r²SCAN + T-matrix and Boltzmann transport gives the Be_Sn defect in rutile stannic oxide [P4_2/mnm, tetragonal] (1E20 defects/cm3 of charge -2, Be relaxes away from the ideal site, no phonon scattering by carriers, direction-averaged) (remark: this method missed its lab check on dopants that give free carriers; the defect's scattering is probably a little low) a relative lowering of the 300 K lattice thermal conductivity of 41 % and a defect contribution to the thermal resistivity at 300 K of 15 m K/kW.

r²SCAN + T-matrix and Boltzmann transport predicts that substitutional vanadium on the In site in IGZO [R3m, rhombohedral] (ordered model, q = +1, 1 unpaired electron(s), no phonon–free-carrier scattering, 1×10²⁰ cm⁻³ defects, direction-averaged) (remark: this method missed its lab check on dopants that give free carriers; the defect's scattering is probably a little low; leaves out scattering by the defect's spin or reorientation; the change in the bonds probably reaches beyond the atoms calculated; the real, disordered material conducts heat much less well; probably a little high, from the phonon mesh) has a relative lowering of the 300 K lattice thermal conductivity of 16 % and a defect contribution to the thermal resistivity at 300 K of 8.0 m K/kW.